First-principles data

DFT-r2SCAN run on C40 vanadium disilicide (10-10) surface (P6_422), outermost layer a half layer of V, subsurface 2 Si finished: work function = 4.0 eV; vs measured: VSi2 (P6222): work function = 3.2 eV (298 K)
DFT-r2SCAN run on CN2Zr3 (0001) surface (P-3m1), outermost layer N, subsurface Zr and, on the other side, outermost layer Zr, subsurface C finished: mean surface energy = 2.78 J/m², mean tensile surface stress averaged over directions = -2.8 N/m